First-principles data

r²SCAN+D3(BJ) gives an arsenic substitutional on antimony (As_Sb) (site 1 of 3) in hexagonal Sb₂Te (P3̄m1, no. 164) (1 of 24 replaced) an energy of substitution of 0.12 eV. DFT (PBEsol) predicts that Sr₄Bi₂O(100) (I4mm, no. 107) (slab thickness = 12.4 Å) has a γ_surf of 0.74 J/m2. r²SCAN+D3(BJ)-ATM predicts that V₂TiMoO₈ (Immm, no. 71) has a D(E) averaged from about 0.4 eV below to about 0.4 eV above E_F of 0.382 states/eV per atom, a spin polarization near E_F of 97.51 % and a largest atomic spin magnetic moment of 1.234 μB. mBEEF predicts that Ba₅Ga (P4/mmm, no. 123) has a D(E) averaged from about 0.4 eV below to about 0.4 eV above E_F of 1.304 states/eV per atom. BEEF-vdW gives K₂CuNbSe₄(010) (Fddd, no. 70) (slab thickness = 6.7 Å) (remark: doubtful: it includes the strain energy of another functional's geometry) a γ_surf of 0.26 J/m2. r²SCAN+D3(BJ)-ATM predicts that a (112̄0) slab of niobium gallium carbide (Nb₂GaC) (R3̄m, no. 166) (slab thickness = 4.7 Å) has a vacuum work function of 3.59 eV. DFT (r2SCAN) gives MgTi₂Ga₂(100) (P4/mbm, no. 127) (slab thickness = 3.5 Å) a γ_surf of 1.79 J/m2. r²SCAN+rVV10 gives the (001) surface of NaP (P212121) (5.0 Å film) an EA of 1.24 eV.